When orthorhombic LaNi4Rh (Cmmm, orthorhombic) is calculated with DFT-r2SCAN, the total magnetic moment per atom is 0.37 μ_B/atom. We ran r2SCAN+rVV10 on Si(i) in tetragonal HgCdTe2 (P-4m2, tetragonal) and found that its binding energy for single-Si insertion is -2.41 eV, its effective volume of one added silicon atom is 32.5 Å3 and its change in total magnetization of the cell upon insertion of one Si atom is 0.00 μ_B. When tetragonal Rb2HgSnSe4 (I-42m, tetragonal) is calculated with r2SCAN+rVV10, the B0 is 24 GPa. When RbAs (P212121) is calculated with DFT-r2SCAN, the D_calc is 3.81 g/cm^3, the decomposition energy ΔEd (compound minus competing phases) is -18 meV atom⁻¹ and the cohesive energy Ec is 2.37 eV per atom. When NaAlMo2O8 (C2/c) is calculated with r2SCAN+rVV10, the interband spacing to the next-higher band at the electron band edge is 0.22 eV, the closest approach in energy of the top valence band to the next lower band around the VBM is 0.00 eV, the mh* along the lightest direction is 4.68 m₀, the effective hole mass mh* along the direction of largest mass is 8.77 m₀, the absolute VBM offset between spin channels is 0.00 eV and the splitting between the top two valence bands at the VBM is 0.09 eV. We ran r2SCANh on rhombohedral Sr2Zr7O16 (R-3, rhombohedral) and found that its total magnetic moment per atom is 0.00 μ_B/atom. When monoclinic Cd2Sn2As3P (C2, monoclinic) is calculated with DFT-HSE06, the calculated band gap is 0.51 eV. We ran r2SCAN+rVV10 on monoclinic Pd3Bi2S2 (C2/m, monoclinic) and found that its D_calc is 9.14 g/cm^3, its decomposition energy ΔEd (compound minus competing phases) is 13 meV atom⁻¹, its cohesive energy Ec is 3.90 eV per atom and its N(EF) is 0.29 per eV per atom. When orthorhombic Ra5Rh14B10 (Fmmm, orthorhombic) is calculated with DFT-r2SCAN, the total magnetic moment per atom is 0.00 μ_B/atom. When the hexagonal Sc6FeTe2(11-20) surface (P-62m, hexagonal) is calculated with DFT-r2SCAN, the E_surf is 0.95 J m⁻². We ran DFT-r2SCAN on tetragonal Rb3Ta(O2)4 (rubidium tetraperoxotantalate) (I-42m, tetragonal) and found that its total magnetic moment per atom is 0.00 μ_B/atom. When orthorhombic Ti5Rh6Cu (Immm, orthorhombic) is calculated with DFT-r2SCAN, the rms electron velocity at the Fermi level is 2.94 10⁵ m/s, the plasma frequency ωp along a is 2.11 eV, the plasma frequency along the b axis is 5.05 eV and the ħω_p,c is 1.99 eV. We ran DFT-r2SCAN on orthorhombic La6CoSn2 (Amm2, orthorhombic) and found that its average volume per atom is 31.4 Å3/atom. We ran r2SCAN+rVV10 on Ba3RuO6 (P21/c) and found that its shear modulus of elasticity is 20 GPa and its Young's modulus of elasticity is 57 GPa. When the tetragonal NiZn3(112) surface (I4/mmm, tetragonal) is calculated with PET-MAD, on structures that it relaxed and DFT didn't (remark: on (112), next to Ni), the ΔE‡(H2* dissociation, MLIP//MLIP) is 0.12 eV and the transition-state energy for H2 dissociation (MLIP energies and geometries) is -0.21 eV. When the (110) surface of Co2NbGa (Fm-3m) is calculated with DFT-r2SCAN (remark: on (110), with the saddle 0.37 eV below the gas), the r2SCAN E_act for surface dissociation of H2 (gas-phase initial state) is 0 eV. We ran r2SCAN+rVV10 on monoclinic BiSnSe2Br (C2/m, monoclinic) and found that its E_form is -0.53 eV per atom. We ran DFT-r2SCAN on gamma-tantalum oxide nitride and found that its E_form is -2.14 eV per atom. When tetragonal CaZrV2O8 (I-4m2, tetragonal) is calculated with PBE0, the total magnetic moment per atom is 0.00 μ_B/atom. When monoclinic Sc5GeTe5 (C2/m, monoclinic) is calculated with r2SCAN+rVV10, the elongation of the Wulff polyhedron is 1.12, the particle flatness (Wulff model) is 1.09, the proportion of the equilibrium particle surface occupied by the dominant facet type is 36 %, the mean surface energy of the equilibrium morphology is 0.62 J m⁻², the E_form (5 nm NP) is -1.206 eV per atom and the sphericity Ψ of the equilibrium particle shape is 0.83. We ran DFT-r2SCAN on Fe3InSn2 (P6/mmm) and found that its maximum atomic magnetic moment μ_max is 2.53 μ_B, its saturation magnetization is 0.00 T, its Fermi-level spin polarization magnitude is 0.00 % and its energy of the lowest non-ferromagnetic order relative to the ferromagnetic state is -18 meV per magnetic atom. We ran r2SCAN+rVV10 on tetragonal Nd4AlSe3 (I4/mmm, tetragonal) and found that its B0 is 70 GPa. When rhombohedral Mg3Ga2Se6 (R3, rhombohedral) is calculated with DFT-HSE06, the calculated band gap is 2.35 eV. When monoclinic Nb2Ir2GeSi (P2_1/c, monoclinic) is calculated with DFT-r2SCAN, the B0 is 251 GPa.